{"formula": "MnP-type NiSi", "sg": "Pnma", "case": "Ge on Ni's site", "xc": "DFT (PBEsol)", "remark": "not checked against measurements", "lowest principal value of the elastic dipole (positive if it expands the crystal) [eV]": 6.9, "middle principal value of the elastic dipole (positive if it expands the crystal) [eV]": 11.0, "highest principal value of the elastic dipole (positive if it expands the crystal) [eV]": 14.5}
{"formula": "polar o-HfO2 with 6.25% of the cations replaced by Gd and 1.56% of the O sites left vacant as compensation", "case": "σ = 0, Hf30Gd2O63 SQS (one configuration), homogeneous P reversal through Pbcm, O anions traversing the metal planes", "xc": "DFT-LDA", "remark": "not checked against measurements", "switching barrier [meV per formula unit]": 158.1, "energy of the reversed state relative to the start, with the dopants left in place [meV per formula unit]": 3.3, "spontaneous polarization (half the charge switched along c) [μC/cm²]": 66.7}
{"formula": "homogeneous gas-phase silylation step SiH(CH3)3 + Si2H6 → CH3Si(CH3)2SiH3 + SiH4", "xc": "r2SCAN-D4//ωB97X-D3(BJ)", "remark": "not checked against measurements", "reaction enthalpy at 298 K [kJ/mol]": 3.5}
{"formula": "amorphous SiO2 with a surface OH concentration of 4.1 per nm²", "case": "reaction O-H* + O-BCl2* → (O)2BCl* + HCl (later ligand exchange; following O-H* + BCl3 → O-BCl2* + HCl; the grafted B is bonded to one O and one OH of the surface), surface supercell of 1.45 nm²", "xc": "transition-state theory on r2SCAN+rVV10", "remark": "this method missed its lab check on barriers; one patch of a glass that a learned potential made", "log10 of the rate constant of crossing the barrier in s⁻¹ (100 °C)": 6.0, "log10 of the rate constant of crossing the barrier in s⁻¹ (200 °C)": 7.5, "log10 of the rate constant of crossing the barrier in s⁻¹ (300 °C)": 8.5, "log10 of the rate constant of crossing the barrier in s⁻¹ (400 °C)": 9.1}
{"formula": "reaction Mo((CH3)3CN)2(N(CH3)2)2(NH)* → Mo((CH3)3CN)2(N(CH3)2)(NH)* + N(CH3)2* on Mo/N-terminated β-Mo2N(001)", "xc": "harmonic transition-state theory on RPBE//rev-vdW-DF2", "log10 of the forward rate constant in s⁻¹ (200 °C)": 4.9, "log10 of the forward rate constant in s⁻¹ (300 °C)": 6.2, "log10 of the forward rate constant in s⁻¹ (400 °C)": 7.1}
{"formula": "Si0.5Ge0.5(100)-(2×1), with one H on each dimer atom, after replacing 1.6 H per nm² by F", "case": "1.23 nm² cell", "xc": "HSE06//r2SCAN+rVV10", "remark": "one random arrangement of the alloy; r2SCAN+rVV10 missed its lab check on level shifts", "highest occupied level of the slab's upper half (relative to vacuum) [eV]": -5.60, "lowest unoccupied level of the slab's upper half (relative to vacuum) [eV]": -3.81}
{"formula": "GeO2-covered Ge(001)", "case": "O atom (bonded to 1 H at 0.96 Å and 1 Ge at 1.74 Å with an angle of 116°; 4.9 Å into the amorphous GeO2 from the interface) in a stack", "xc": "r2SCAN ΔSCF on HSE06 geometries", "remark": "atoms' shifts narrowly missed their lab check; one small model of the interface", "core-level O 1s binding-energy shift (relative to the mean line inside the amorphous GeO2) [eV]": 0.54}
{"formula": "cuprite dicopper oxide", "case": "sodium interstitial defect (Na_i)", "xc": "HSE06 hybrid DFT", "remark": "a lower state may be missing; the carriers may be the host's own; this method missed its lab check on levels", "zero phonon line (hole capture at charge 0) [eV]": 1.72, "relaxation energy (hole capture at charge 0) [eV]": 0.61, "mean phonon energy (hole capture at charge 0) [meV]": 27, "classical barrier to nonradiative capture (hole capture at charge 0) [eV]": 0.49, "emission peak if radiative (hole capture at charge 0) [eV]": 1.10, "emission width at 300 K (hole capture at charge 0) [eV]": 0.44}
{"formula": "Ir(EtCp)(cod) adsorbed on Ir(111) precovered with 7.4 O per nm²", "case": "1.61 nm² cell, cod: 1,5-cyclooctadiene", "xc": "optB88-vdW//rev-vdW-DF2", "remark": "the same calculation in rev-vdW-DF2 missed its lab check on clean surfaces; includes a transfer of charge that depends on the cell, and is probably overstated; it binds differently on the clean surface", "change in adsorption energy from the clean surface (positive if weaker) [eV]": -0.17}
{"formula": "initially pristine α-Al2O3(0001) after substitution of 2 Cl for each of 7.3 O atoms per nm²", "case": "cell area 1.37 nm²", "xc": "rev-vdW-DF2//r2SCAN+rVV10", "remark": "a rebuilt layer, which a real surface needn't reach", "shift of the vacuum level from the unmodified surface (against the potential deep in the slab) [eV]": 3.54}
{"formula": "C54 TiSi2 (131) twin boundary with Si substituting for Ti", "case": "1.37 solutes/nm², a < b < c setting", "xc": "r2SCAN meta-GGA", "shortest Si-Si distance [Å]": 2.46, "shortest Si-Ti distance [Å]": 2.75, "Bader charge of the Si solute [e]": -0.19, "expansion normal to the boundary, relative to the clean one [Å]": 0.02}
{"formula": "Pca2_1 HfO2 (111) slab in vacuum (5 cation layers)", "case": "polar axis along c, under -3% biaxial strain, 1 OH⁻ adsorbed on the positive surface and 1 H⁺ on the negative surface per 42 Å² cell", "xc": "r2SCAN+rVV10", "remark": "not checked against measurements", "effective coordination number in cation layer 1 (counted from the polarization's positive face)": 6.2, "effective coordination number in cation layer 2 (counted from the polarization's positive face)": 6.8, "effective coordination number in cation layer 3 (counted from the polarization's positive face)": 6.8, "effective coordination number in cation layer 4 (counted from the polarization's positive face)": 6.8, "effective coordination number in cation layer 5 (counted from the polarization's positive face)": 6.0}
{"formula": "MoO2(CH3)Br(ads) → MoO2Br(ads) + CH3(ads) on Mo(321)", "xc": "harmonic transition-state theory on r2SCAN+rVV10//rev-vdW-DF2", "remark": "the same calculation in rev-vdW-DF2 missed its lab check on barriers; further bonds break past the saddle", "log10 of the forward rate constant in s⁻¹ (200 °C)": 9.8, "log10 of the forward rate constant in s⁻¹ (300 °C)": 10.3, "log10 of the forward rate constant in s⁻¹ (400 °C)": 10.7, "log10 of the backward rate constant in s⁻¹ (300 °C, per site at unit coverages)": 3.5}
{"formula": "bixbyite indium sesquioxide", "case": "indium monovacancy (VIn), charge +1, spin 1, on the In site with 6 O at a mean 2.19 Å, about C1 symmetry, nucleus: In with 5 O at 2.10 to 2.19 Å, 4.58 Å from the atom with the most spin, mean of 2 alike", "xc": "r2SCAN on HSE06 geometries", "remark": "a lower, rearranged state exists; the state is in doubt", "quadrupole coupling eQVzz/h of ¹¹⁵In [MHz]": 276, "net spin on the atom (in its Voronoi cell) [electrons]": -0.001}
{"formula": "4H-carborundum", "case": "sulfur incorporated on the silicon sublattice (SSi), at the k site of the Si sublattice, magnetization 0 μB (charge state 0) and 1 μB (charge state -1), metastable geometry in charge state 0", "xc": "HSE06 hybrid DFT", "remark": "from an extrapolated curve; such values missed their lab check", "relaxation energy (charge -1, from the geometry of charge 0) [eV]": 0.46, "Huang Rhys factor (charge -1, from the geometry of charge 0)": 6.3}
{"formula": "the reaction cyclo[CH(CH2CH3)CH2CH2CH2CH2CH2]* → cyclo[C(CH2CH3)CH2CH2CH2CH2CH2]* + H* on Ru(10-11)", "xc": "harmonic transition-state theory on rev-vdW-DF2", "remark": "this method missed its lab check on barriers", "log10 of the forward rate constant in s⁻¹ (200 °C)": 4.6, "log10 of the forward rate constant in s⁻¹ (300 °C)": 5.9, "log10 of the forward rate constant in s⁻¹ (400 °C)": 6.9, "log10 of the backward rate constant in s⁻¹ (300 °C, per site at unit coverages)": 5.5, "log10 of the reaction probability per collision from the gas (300 °C)": -2.1}
{"formula": "antiparallel bilayer of BN in Ab Ba stacking", "case": "stacking order: bottom → top, anions: uppercase", "xc": "rev-vdW-DF2", "remark": "not checked against measurements; sensitive to the choice of valence shells", "interlayer spacing between the facing atomic planes [Å]": 3.298}
{"formula": "rutile GeO2", "sg": "P42/mnm", "case": "Ga on Ge's site", "xc": "HSE06 hybrid DFT", "remark": "the host's gap may be too narrow; not checked against measurements", "transition level above valence band (0/-1) [eV]": 0.23, "transition level below conduction band (0/-1) [eV]": 3.57}
{"formula": "gaseous Sn(SMe)3", "case": "name: tris(methanethiolato)tin", "xc": "ωB97M-V//ωB97X-D3(BJ)", "remark": "not checked against measurements", "adiabatic electron affinity [eV]": 2.92}
{"formula": "amorphous In-Ga oxide (In:Ga = 1:1)", "case": "O atom (bonded to 2 In and 1 Ga; 3.00 Å from the defect) at interstitial H (charge -1; as H on metal; nearest metals Ga at 1.7 Å, In at 2.0 Å, Ga at 2.7 Å, In at 3.3 Å and In at 3.3 Å)", "xc": "r2SCAN meta-GGA", "remark": "not checked against measurements; a learned potential made the glass; usually not the lowest form at this charge; without the cell's charged background, about 0.2 eV higher per unit of positive charge; with the core hole its sign may differ", "initial-state O 1s binding-energy shift (relative to its element's mean in the defect-free film) [eV]": -0.47, "initial-state O 1s binding-energy shift (relative to the same atom without the defect) [eV]": -0.04}
{"formula": "amorphous In-Ga-Zn-O (In:Ga:Zn = 2:1:3)", "case": "O atom (bonded to 3 In and 1 Zn; 2.68 Å from the defect) at an O vacancy (charge 0; the missing O was bonded to 1 In and 2 Zn; nearest metals In at 1.2 Å, Zn at 2.3 Å, Zn at 2.4 Å, In at 3.0 Å and Zn at 3.1 Å)", "xc": "LAK on r2SCAN geometries", "remark": "such values missed their lab check; a learned potential made the glass; includes a lasting rearrangement of the glass", "quadrupole coupling C_Q of ¹⁷O [MHz]": 3.02}
{"formula": "clean Cu(111)", "case": "reaction IiPr → C9H15N2* + H* (by C-H scission; IiPr = 1,3-diisopropylimidazol-2-ylidene), cell footprint 1.48 nm², gas pressure set to 10 Pa", "xc": "transition-state theory on optB88-vdW//r2SCAN+rVV10", "remark": "r2SCAN+rVV10 missed its lab check on sticking probabilities; assumes that the H is carried off", "log10 of the net rate per site in s⁻¹, ignoring competing reactions (150 °C)": -4.2, "log10 of the net rate per site in s⁻¹, ignoring competing reactions (250 °C)": -1.0, "log10 of the net rate per site in s⁻¹, ignoring competing reactions (350 °C)": 1.2, "log10 of the net rate per site in s⁻¹, ignoring competing reactions (450 °C)": 2.6}
{"formula": "gas-phase reaction SiHMe(OEt)2 → SiMe(OEt) + EtOH", "xc": "transition-state theory on CCSD(T)//PBE0-D3(BJ)", "remark": "not checked against measurements", "log10 of the high-pressure rate constant in s⁻¹ (200 °C)": -23.3, "log10 of the high-pressure rate constant in s⁻¹ (300 °C)": -16.9, "log10 of the high-pressure rate constant in s⁻¹ (400 °C)": -12.4}
{"formula": "cubic ZrC (zirconium(IV) carbide)", "sg": "Fm-3m, #225", "case": "(211)-oriented surface, 15.4 Å slab, relaxed in the 1×1 cell, a cut that shares one atomic plane's atoms between the two sides, with C outermost on one side and Zr on the other, on the side cut with Zr outermost, for the Zr atom 1.83 Å below the outermost atom", "xc": "r2SCAN meta-GGA", "remark": "may depend on the slab's thickness; a molecule has left the face, so the crystal has begun to decompose; r2SCAN probably overstates the clean faces' magnetism", "outward displacement from the bulk site [Å]": -0.08, "lateral displacement from the bulk site [Å]": 0.07, "Bader charge [e]": 1.82, "shortest Zr-C distance [Å]": 2.217, "atomic magnetic moment [μB]": 0.10}
{"formula": "(2×1)-reconstructed Si(100) with each dimer atom capped by a single Cl compared with amorphous SiO2 bearing 4.1 OH/nm²", "case": "initial uptake of PCl3 with no inhibitor, P_prec = 10 Pa", "xc": "transition-state theory on rev-vdW-DF2//r2SCAN+rVV10 (no better than guessing on published processes)", "remark": "this method missed its lab check on sticking probabilities; first steps on ideal surfaces, not a film's selectivity; one patch of a glass that a learned potential made; the limits are for a further step that takes 1 s or no time; the slab has a lower form; this approach missed its lab check on selectivity", "lower limit of log10 of the uptake rate on Cl-terminated Si over that on SiO2 (400 °C)": -16.2, "lower limit of log10 of the uptake rate on Cl-terminated Si over that on SiO2 (500 °C)": -15.9, "lower limit of log10 of the uptake rate on Cl-terminated Si over that on SiO2 (600 °C)": -15.6, "upper limit of log10 of the uptake rate on Cl-terminated Si over that on SiO2 (400 °C)": -9.1, "upper limit of log10 of the uptake rate on Cl-terminated Si over that on SiO2 (500 °C)": -7.9, "upper limit of log10 of the uptake rate on Cl-terminated Si over that on SiO2 (600 °C)": -7.0}
{"formula": "cleavage of the Si–H bond in the SiH(GeH3)F–H cluster model of SiGe by HF2⁻ in aqueous solution", "case": "with 3 extra explicit water molecules and 1 M etchant, via an associative route", "xc": "ωB97M-V/SMD//B3LYP-D4", "remark": "this method missed its lab check", "Gibbs energy barrier at 25 °C (largest rise from the reactants or any minimum reached first) [kJ/mol]": 57.5, "log10 of the Eyring rate per bond in s⁻¹ (25 °C, 1 mol/L of etchant)": 2.7, "log10 of the second-order Eyring rate constant per bond in L mol⁻¹ s⁻¹ (25 °C, dilute limit)": 2.7}
{"formula": "Ga-Zn-O in the amorphous phase (Ga:Zn at. ratio 1:1)", "case": "O atom (bonded to 2 Ga and 1 Zn at 1.81 to 1.94 Å), melt-quench model no. 2, without defects", "xc": "LAK on r2SCAN geometries", "remark": "such values missed their lab check; a learned potential made the glass", "quadrupole coupling C_Q of ¹⁷O [MHz]": 5.39}
{"formula": "F on O's site in amorphous In-Ga-Zn oxide (In:Ga:Zn = 1:2:1)", "case": "at an O site originally bonded to Ga at 1.84 Å, Zn at 1.92 Å, In at 2.10 Å, Fermi level at the conduction band minimum, against ½F2 and ½O2", "xc": "HISS", "remark": "a learned potential made the glass; not checked against measurements; one site in one model", "formation energy (charge +1) [eV]": -0.12, "formation energy (charge -1) [eV]": 0.30}
{"formula": "amorphous In-Ga-Zn-O (In:Ga:Zn = 1:3:6)", "case": "O atom (neighbours Zn at 1.92 Å (which has 4 O), Zn at 1.98 Å (4 O), In at 2.03 Å (5 O)), quench 4, defect-free, rearranged to lower energy, 1 eV broadening, energies calibrated to expt. ZnO peak", "xc": "r2SCAN with a full core hole", "remark": "not checked against measurements; a learned potential made the glass", "peak cross-section of the O K-edge absorption (1st of 4 peaks) [Mb]": 0.79, "peak cross-section of the O K-edge absorption (2nd of 4 peaks) [Mb]": 0.88, "peak cross-section of the O K-edge absorption (3rd of 4 peaks) [Mb]": 0.43, "peak cross-section of the O K-edge absorption (4th of 4 peaks) [Mb]": 0.40}
{"formula": "clean 2×1 surface of pseudomorphic Si0.75Ge0.25(001) with the Si in-plane lattice parameter (in-plane strain −1.0%)", "case": "reaction GeH4(g) → GeH3* + H* (dissociative adsorption) at the two atoms of one dimer (bare Si and bare Si), surface supercell of 2.36 nm²", "xc": "transition-state theory on HSE06-D3(BJ)//r2SCAN+rVV10", "remark": "r2SCAN+rVV10 missed its lab check on barriers; one random arrangement of the alloy", "log10 of the rate of crossing the barrier in s⁻¹ (from the gas at 1 Torr, per free site, 400 °C)": 3.4, "log10 of the rate of crossing the barrier in s⁻¹ (from the gas at 1 Torr, per free site, 600 °C)": 3.3, "log10 of the rate of crossing the barrier in s⁻¹ (from the gas at 1 Torr, per free site, 800 °C)": 3.3, "log10 of the rate of crossing the barrier in s⁻¹ (from the gas at 1 Torr, per free site, 1000 °C)": 3.4, "log10 of the rate constant of crossing the barrier in s⁻¹ (from the adsorbed state, 400 °C)": 9.5, "log10 of the rate constant of crossing the barrier in s⁻¹ (from the adsorbed state, 600 °C)": 10.1}
{"formula": "gas-phase dissociative electron attachment e⁻ + phenol → Ph⁻ + OH", "xc": "ωB97M-V//ωB97X-D3(BJ)", "remark": "not checked against measurements", "thermochemical threshold energy at 0 K [eV]": 3.66}
{"formula": "In-Zn-O in the amorphous phase (In:Zn at. ratio 1:5)", "case": "O atom (bonded to 2 In and 2 Zn; 3.42 Å from the defect) at an O vacancy holding one H (charge -1; as H on metal; the missing O was bonded to 4 Zn; nearest metals Zn at 1.8 Å, Zn at 1.9 Å, Zn at 2.1 Å, Zn at 2.7 Å and Zn at 3.1 Å)", "xc": "r2SCAN meta-GGA", "remark": "not checked against measurements; a learned potential made the glass; it may ionize in a larger cell; metals trap two of the electrons, and in HSE06 such forms are almost never as stable as charge +1; without the cell's charged background, about 0.2 eV higher per unit of positive charge; with the core hole its sign may differ", "initial-state O 1s binding-energy shift (relative to its element's mean in the defect-free film) [eV]": 0.21, "initial-state O 1s binding-energy shift (relative to the same atom without the defect) [eV]": -0.11}